LDA predicts that Ti3TaIn2 in #123 (remark: doubtful: it includes the strain energy of another functional's geometry) has a heat of formation of -0.19 eV per atom.